TbCoGe3(131) (space group Cmmm) was studied in PET-MAD (on structures that it relaxed, not DFT), where its MLIP activation barrier Ea for dissociation of adsorbed CH4 at MLIP-optimized geometries equals 0.60 eV.